Computed values

monoclinic HfO2, C(O)–Y(Hf) complex, charge 0, spin 1/2, on the O site with 3 Hf at a mean 2.08 Å, about C1 symmetry, nucleus: C with 1 O at 1.47 Å, 2 Hf at 2.14 to 2.23 Å and 1 Y at 2.83 Å, part of the defect and with the most spin / r2SCAN on HSE06 geometries / integrated spin magnetization in the atom's Voronoi volume: 0.717 electrons
3C-SiC in No. 216, W(Si), 3C polytype, charge +1, spin 1/2, about D2d symmetry, nucleus: Si with 4 C at 1.88 to 1.89 Å, 5.34 Å from the atom with the most spin, mean of 8 alike / r2SCAN on HSE06 geometries / integrated spin magnetization in the atom's Voronoi volume: 0.001 electrons
monoclinic ZrO2 in P21/c, Ru on Zr's site, charge -3, spin 1/2, about C1 symmetry, nucleus: Ru with 4 O at 1.98 to 2.13 Å and 2 Zr at 2.68 to 2.79 Å, part of the defect and with the most spin / r2SCAN on HSE06 geometries (remark: this charge is never the stable one) / integrated spin magnetization in the atom's Voronoi volume: 0.907 electrons
Hf1 O4 Zr1 in No. 7, C(O)–Mg(Hf) complex, polar orthorhombic phase, Hf and Zr in alternate (001) planes, charge -1, spin 1/2, on the O site with 2 Hf and 1 Zr at a mean 2.11 Å, about C1 symmetry, nucleus: Hf with 6 O at 2.10 to 2.38 Å and 1 C at 2.21 Å, 2.21 Å from the atom with the most spin / HSE06 hybrid DFT / integrated spin magnetization in the atom's Voronoi volume: 0.050 electrons / PAW-sphere s spin population of the atom: 0.003 electrons / local p-channel spin population (PAW-sphere projection): 0.004 electrons / atomic d spin population ρd (PAW sphere): 0.040 electrons
hexagonal GaN, As(N)–Fe(Ga) complex, charge +1, spin 2, about C3v symmetry, nucleus: Ga with 4 N at 1.92 to 1.98 Å, 2.85 Å from the atom with the most spin, mean of 3 alike / PBEsol on HSE06 geometries (remark: may be spin-contaminated) / integrated spin magnetization in the atom's Voronoi volume: 0.007 electrons
c-Si, Ga(Si)–Ni(i) complex, charge 0, spin 1/2, about Cs symmetry, nucleus: Ni with 5 Si at 2.31 to 2.36 Å and 1 Ga at 2.37 Å, part of the defect and with the most spin / DD-PBE0 on HSE06 geometries / integrated spin magnetization in the atom's Voronoi volume: 0.251 electrons